Calculated properties

With transition-state theory on HSE06-D3(BJ)//r2SCAN+rVV10, we obtain for bis(tert-butylimido)bis(dimethylamido)molybdenum adsorbed on a-Ta₂O₅ with an OH site density of 4.7 sites/nm² (10 Pa gas pressure, 1.27 nm² cell) (remark: not checked against measurements; a lower, reacted state exists; crowded by its periodic images; one patch of a glass that a learned potential made; the slab has a lower form) a log10 of the equilibrium site occupancy (fraction of sites) by the intact molecule at 250 °C, neglecting reactions of -0.1.